DFT results

r2SCAN run on interstitial H in amorphous In-Ga-Mg oxide (In:Ga:Mg = 1:1:1), mean over O sites bonded to 1 In + 2 Ga + 1 Mg (remark: a learned potential made the glass; not checked against measurements) finished: energy relative to the average O site (charge +1) = 0.21 eV